We ran r2SCAN on HSE06 geometries on an interstitial Rh atom (Rhᵢ) in α-gallium mononitride (charge 0, spin 1/2, about C1 symmetry, nucleus: N with 4 Ga at 1.91 to 2.12 Å and 1 Rh at 2.29 Å, 2.29 Å from the atom with the most spin) (remark: in a test radical the isotropic part was over 25% off the all-electron value) and found that its isotropic ¹⁴N hfcc is 15.0 MHz and its nitrogen-14 anisotropic hyperfine parameter (A∥ − a)/2 is 3.72 MHz.
We ran hybrid DFT (HSE06) on a Zn–H defect pair (Zn(Al)–Hᵢ) in wurtzite aluminium nitride (P6₃mc) (charge -1, spin 1/2, about Cs symmetry, nucleus: N with 4 Al at 1.87 to 1.92 Å and 1 H at 2.14 Å, 2.14 Å from the atom with the most spin) (remark: this charge is never the stable one) and found that its isotropic ¹⁴N hfcc is 11.9 MHz, its nitrogen-14 anisotropic hyperfine parameter (A∥ − a)/2 is 3.03 MHz, its C_Q(¹⁴N) is 0.13 MHz, its EFG asymmetry parameter η is 0.79, its net spin within the atom's Voronoi cell is 0.053 electrons and its l = 0 projected spin population in the atom's PAW sphere is 0.005 electrons.